Compound	Space group	Case	Theory	Remark	Step binding energy (most stable step site vs. most stable terrace site, positive if the step is favored) [eV]	Change in step energy per unit length on moving Ge from the terrace to the step [meV/Å]	Dilute-limit Boltzmann estimate of log10(best step site occupancy/best terrace site occupancy) at 25 °C	Dilute-limit Boltzmann estimate of log10(best step site occupancy/best terrace site occupancy) at 200 °C	Dilute-limit Boltzmann estimate of log10(best step site occupancy/best terrace site occupancy) at 400 °C
cubic copper	Fm-3m	solute Ge on the (111) surface, close-packed B step (triangular riser) of the non-reconstructed (332) vicinal face, 11.7 Å terrace width, Ge line density 1 per 7.6 Å of step	RPBE on rescaled PBEsol geometries	the same calculation in r2SCAN+rVV10 missed its lab check; sensitive to the k-mesh	0.15	-19	2.5	1.5	1.1